PBE+U run on F3Mn3O4P [R3] finished: formation energy = -2.58 eV per atom
TPSS run on C3N3Nb2Zr4 [P3m1] (remark: doubtful: it includes the strain energy of another functional's geometry) finished: formation energy = -1.26 eV per atom
MACE-MPA-0 (machine-learned potential) run on lanthanum lutetium oxide (LaLuO3) [P-3m1] finished: formation energy = -3.61 eV per atom
PBE+D3(BJ) run on CO8Si3 [Cmmm] finished: formation energy = -1.79 eV per atom
r2SCAN run on OPbS [P4/nmm] (remark: doubtful: it includes the strain energy of another functional's geometry) finished: formation energy = -0.35 eV per atom
PBE run on FeCo2 [P-3m1] finished: formation energy = 0.04 eV per atom
MACE-MPA-0 (machine-learned potential) run on Al2GaO6Y [R32], R3 ordered phase, 75% dissimilar pairs finished: formation energy = -2.91 eV per atom
PBE+U run on EuFe6Re6 [Immm] finished: formation energy = 0.16 eV per atom
rev-vdW-DF2 run on TaMoS3Se [P3m1] (remark: doubtful: it includes the strain energy of another functional's geometry) finished: formation energy = -0.98 eV per atom
PET-OMat-S+D3(BJ) (machine-learned potential) run on SSeZr, ultrathin sheet finished: formation energy = -1.40 eV per atom
PBE run on Cr3Ru3AsP2 [Amm2] finished: formation energy = -0.31 eV per atom
vdW-DF2 run on potassium sodium niobate (KNaNb2O6) [R3] (remark: doubtful: it includes the strain energy of another functional's geometry) finished: formation energy = -2.86 eV per atom
r2SCAN run on zirconium oxysulfide (ZrOS) [F-43m] finished: formation energy = -2.10 eV per atom
PBE run on cubic strontium titanate [Pm-3m] finished: formation energy = -3.16 eV per atom [measured: formation enthalpy -1680.7 kJ/mol (298 K)]
PBEsol run on Co9TaTiW [P3m1] finished: formation energy = -0.24 eV per atom
MACE-MPA-0 (machine-learned potential) run on MgSn5O6 [P3m1] (remark: doubtful: it relaxed to a cell whose proportions differ from the given one's by over 8%) finished: formation energy = -1.38 eV per atom